Simulation summary

According to r2SCAN meta-GGA, orthorhombic cesium tin bromide (space group Pnma) has a harmonic mean of the directional hole effective masses of 1.293 m₀. At the GGA-PBE level, B1 sodium iodide (biaxially strained by -0.5% in the (111) plane) shows a harmonic mean of the directional hole effective masses of 0.834 m₀, a strain energy Es of 0.149 meV/atom and an average in-plane stress (tensile positive) of -0.136 GPa. According to GGA-PBEsol, BaSrHfTiO6 (space group Pmm2) (remark: doubtful) has a harmonic mean of the directional hole effective masses of 1.234 m₀. According to GGA-PBEsol, GaB4As5 (space group Cm) has a harmonic mean of the directional hole effective masses of 0.239 m₀.